| formula | symmetry | case | method | remark | result |
|---|---|---|---|---|---|
| CrSO4·3H2O | Cc | - | r2SCAN+U and HSE06 | - | C46 2.1 GPa |
| ordered CuAlTe0.5S1.5 | C2 | - | r2SCAN | - | maximum Pockels coefficient r_max 1.45 pm/V; maximum n³r 25.5 pm/V; largest n³r divided by the dielectric constant along the field 2.84 pm/V |
| CdSnSbP | I212121 | - | r2SCAN with spin–orbit coupling | The undoped crystal's own electrons and holes change the coefficient by 10 μV/K or more up to 10¹⁸ per cm³ at 300 K, up to 10¹⁹ at 600 K and up to 10²⁰ at 900 K, and the second set's often at heavier doping and lower temperature too. Those values, of which some even have their sign reversed, hang on the gap, and on giving electrons and holes the same relaxation time. r2SCAN usually makes a gap too narrow. HSE06 gives these bands a gap of 0.28 eV | intrinsic Seebeck coefficient along the c axis at 300 K -72 uV/K; intrinsic Seebeck coefficient along the c axis at 600 K -76 uV/K; intrinsic Seebeck coefficient along the c axis at 900 K -85 uV/K |
| Pt2Te3 | R-3m | - | PBEsol with spin–orbit coupling | - | electron-phonon resistivity at 300 K 22.0 μΩ-cm |
| LiLa4CuO8 | Cmmm | hole transport | r2SCAN with spin–orbit coupling | The undoped crystal's own electrons and holes change the coefficient by 10 μV/K or more up to 10¹⁹ per cm³ at 900 K, and the second set's often at heavier doping and lower temperature too. Those values hang on the gap, and on giving electrons and holes the same relaxation time. r2SCAN usually makes a gap too narrow. HSE06 gives these bands a gap of 2.64 eV | max. power factor/τ (T = 300 K) 13 ×10¹⁰ W/(m K² s); max. power factor/τ (T = 600 K) 19 ×10¹⁰ W/(m K² s); max. power factor/τ (T = 900 K) 19 ×10¹⁰ W/(m K² s) |
| α-cristobalite AlPO4 | - | - | r2SCAN | - | piezoelectric stress coefficient e33 maximized over crystal orientation 0.25 C/m²; maximum longitudinal piezoelectric coefficient d33* 2.9 pC/N; highest piezoelectric d constant for shear deformation 5.4 pC/N; absolute value of the hydrostatic piezoelectric charge coefficient 0.0 pC/N; piezoelectric voltage constant g33 maximized over crystal orientation 84.6 mV m/N; largest electromechanical coupling k_t² 3.2 % |
| ZnTe | P6422 | - | r2SCAN with spin–orbit coupling | The undoped crystal's own electrons and holes change the coefficient by 10 μV/K or more up to 10¹⁸ per cm³ at 900 K, and the second set's often at heavier doping and lower temperature too. Those values hang on the gap, and on giving electrons and holes the same relaxation time. r2SCAN usually makes a gap too narrow. HSE06 gives these bands a gap of 1.28 eV | electrical conductivity per relaxation time σ/τ of the undoped material at 600 K 0.00070 ×10¹⁸ per Ω m s; electrical conductivity per relaxation time σ/τ of the undoped material at 900 K 0.026 ×10¹⁸ per Ω m s |
| Zn4BeS5 | I-4m2 | - | r2SCAN | - | V/N 18.5 Å3/atom |
| BaIrIn2 | Cmcm | - | r2SCAN | - | ħω_ph at 50% of cumulative ρ(77 K) 8.5 meV |
| Pt2SnS6 | C2/m | evaluated at temperature T = 300 K | r2SCAN+rVV10 | - | 50% quantile of the κL-weighted phonon frequency distribution for a 100 nm grain size 88 cm^-1; 90% quantile of the κL-weighted phonon frequency distribution for a 100 nm grain size 142 cm^-1 |
| CuMnTeO6 | P42nm | evaluated at temperature T = 300 K | r2SCAN+U | - | median phonon mean free path for heat conduction 26 nm; median speed of heat-carrying phonons 3.2 km/s; median lifetime of the phonons responsible for heat conduction 7.3 ps |
| In4GeSb2Te | I-42m | electrons | HSE06 with spin–orbit coupling | - | maximum power factor per unit relaxation time (PF/τ) for Seebeck magnitudes ≥ 100 μV/K at 600 K 1.6 ×10¹⁰ W/(m K² s) |